DFT results

## ordered W0.25Mo0.75S2 in Imm2, No. 44, +1.5% uniaxial strain along [100], other dimensions held
PBE+D3(BJ) results
hole eff. mass (directional harmonic avg.): 0.668 m_0
E(ε) − E(0): 2.575 meV atom⁻¹
uniaxial tensile stress (negative in compression): 3.353 GPa